Calculated properties

1. reaction Rh(EtCp)(chd)* → Rh(cyclo[CH2CHCHCHCHCH])(EtCp)* + H* on Rh(111) precovered with 1.3 (EtCp) per nm², 1.57 nm² cell, chd: 1,3-cyclohexadiene: harmonic transition-state theory on r2SCAN+rVV10//rev-vdW-DF2 (remark: the same calculation in rev-vdW-DF2 missed its lab check on clean surfaces' barriers; any barrier to entering the layer is left out; the slab's lower magnetic state isn't used; may be too fast, as any rise to the separated fragments isn't counted) log10 of the reaction probability per collision from the gas (300 °C, if the layer doesn't block it) 0.0
2. decomposition of surface-bound MoF<sub>5</sub> to surface-bound MoF<sub>4</sub> and F on Mo(110) with 10.7 coadsorbed Si atoms per nm², 1.12 nm² cell: harmonic transition-state theory on r2SCAN+rVV10//rev-vdW-DF2 (remark: the same calculation in rev-vdW-DF2 missed its lab check on clean surfaces' barriers; may be too fast, as any rise to the separated fragments isn't counted) log10 of the reaction probability per collision from the gas (300 °C) 0.0
3. step Ru(acac)2(CO)<sub>2</sub>* → Ru(acac)(CO)<sub>2</sub>* + acac* on an Ru(10-15) slab carrying 5.9 preadsorbed O per nm², 1.69 nm² cell, acac: acetylacetonate: harmonic transition-state theory on RPBE//rev-vdW-DF2 (remark: the layer rearranges into a higher form than its reference, and a lower one may exist; the search may have missed a lower arrangement of the layer; DFT didn't follow the whole path; may be too fast, as any rise to the separated fragments isn't counted) log10 of the reaction probability per collision from the gas (300 °C, if the layer doesn't block it) -31.8
4. reaction Sc(Me-amd)3* → Sc(CH3NC(CH3)NCH2)(Me-amd)2* + H* on Al/Sc-terminated Al3Sc(111) precovered with 10.3 Sc per nm², 2.03 nm² cell, Me-amd: N,N'-dimethylacetamidinate: harmonic transition-state theory on optB88-vdW//rev-vdW-DF2 (remark: the same calculation in rev-vdW-DF2 missed its lab check on clean surfaces' barriers; the barrier may be too high, as the path starts above the reactants' lowest state; the surface itself rearranges; may be too fast, as any rise to the separated fragments isn't counted) log10 of the reaction probability per collision from the gas (300 °C) 0.0
5. reaction SiH<sub>3</sub>N(CH<sub>3</sub>)<sub>2</sub>* → N(CH<sub>3</sub>)<sub>2</sub>* + SiH<sub>3</sub>* on Si-terminated tetragonal WSi<sub>2</sub>(112) precovered with 6.4 Br per nm², 1.24 nm² cell: harmonic transition-state theory on optB88-vdW//rev-vdW-DF2 (remark: the same calculation in rev-vdW-DF2 missed its lab check on clean surfaces' barriers; the layer has a lower arrangement that the search missed; the surface itself rearranges; may be too fast, as any rise to the separated fragments isn't counted) log10 of the reaction probability per collision from the gas (300 °C, if the layer doesn't block it) -19.8
6. the reaction SiH3N(CH3)2* → SiH2N(CH3)2* + H* on Si-terminated CoSi2(111) precovered with 5.4 Co per nm², 1.12 nm² cell: harmonic transition-state theory on rev-vdW-DF2 (remark: this method missed its lab check on clean surfaces' barriers; no saddle was found on the path; may be too fast, as any rise to the separated fragments isn't counted) log10 of the reaction probability per collision from the gas (300 °C) 0.0
7. CoH(PF<sub>3</sub>)<sub>4</sub>(ads) → CoH(PF<sub>3</sub>)<sub>3</sub>(ads) + PF<sub>3</sub>(ads) on CoSi(100) (Co/Si termination, Co precoverage 20.5 nm⁻²), 1.56 nm² cell: harmonic transition-state theory on r2SCAN+rVV10//rev-vdW-DF2 (remark: the same calculation in rev-vdW-DF2 missed its lab check on clean surfaces' barriers; the energy of spin polarization is rev-vdW-DF2's; the path may rise further; only an estimate, as no saddle converged; the slab's lower magnetic state isn't used; may be too fast, as any rise to the separated fragments isn't counted; further bonds break past the saddle) log10 of the reaction probability per collision from the gas (300 °C) 0.0
8. reaction Ni(tmeda)Cl2* → NiCl2* + tmeda* on Al/Ni-terminated NiAl(110) precovered with 21.9 Ni per nm², 1.64 nm² cell, tmeda: tetramethylethylenediamine: harmonic transition-state theory on RPBE//rev-vdW-DF2 (remark: may include the slab's own magnetism; the path may rise further; only an estimate, as no saddle converged; may be too fast, as any rise to the separated fragments isn't counted; may be bound too weakly, as this method favours another spin) log10 of the reaction probability per collision from the gas (300 °C) 0.0
9. Nb(CH<sub>3</sub>)<sub>3</sub>Cl<sub>2</sub>* ⟶ Nb(CH<sub>2</sub>)(CH<sub>3</sub>)<sub>2</sub>Cl<sub>2</sub>* + H* on a 9.8 nm⁻² H-precovered, Si-terminated NbSi<sub>2</sub>(10-12) surface, 1.53 nm² cell: harmonic transition-state theory on optB88-vdW//rev-vdW-DF2 (remark: the same calculation in rev-vdW-DF2 missed its lab check on clean surfaces' barriers; the surface itself rearranges; the layer rearranges into a higher form than its reference, and a lower one may exist; may be too fast, as any rise to the separated fragments isn't counted) log10 of the reaction probability per collision from the gas (300 °C, if the layer doesn't block it) -5.0
10. O<sub>2</sub>* → 2 O* over amidinate-covered Ir(111) at a Me-amd density of 2.5 nm⁻², 1.61 nm² cell, Me-amd: N,N'-dimethylacetamidinate: harmonic transition-state theory on r2SCAN+rVV10//rev-vdW-DF2 (remark: the same calculation in rev-vdW-DF2 missed its lab check on clean surfaces' barriers; any barrier to entering the layer is left out) log10 of the reaction probability per collision from the gas (300 °C, if the layer doesn't block it) 0.0
11. the reaction Ti(CH3CH(CH3)O)4* → Ti(CH3CH(CH3)O)3(CH3C(CH3)O)* + H* on Si-terminated C54-TiSi2(111) precovered with 7.7 Cl per nm², 1.82 nm² cell: harmonic transition-state theory on r2SCAN+rVV10//rev-vdW-DF2 (remark: the same calculation in rev-vdW-DF2 missed its lab check on clean surfaces' barriers; the surface itself rearranges; the layer rearranges into a higher form than its reference, and a lower one may exist; may include a further rebuilding of the surface; any barrier to entering the layer is left out; may be too fast, as any rise to the separated fragments isn't counted) log10 of the reaction probability per collision from the gas (300 °C, if the layer doesn't block it) -13.2
12. reaction AlH(CH3)2* → AlH(CH3)* + CH3* on Al-terminated γ-TiAl(110) precovered with 3.7 CH3CH(CH3)O per nm², 1.37 nm² cell: harmonic transition-state theory on rev-vdW-DF2 (remark: this method missed its lab check on clean surfaces' barriers; the layer rearranges into a higher form than its reference, and a lower one may exist; the search may have missed a lower arrangement of the layer; the barrier may be far too high, as the top wasn't joined to the reactant; any barrier to entering the layer is left out; no saddle, as the path falls straight to the products; further bonds break past the saddle) log10 of the reaction probability per collision from the gas (300 °C, if the layer doesn't block it) -1.3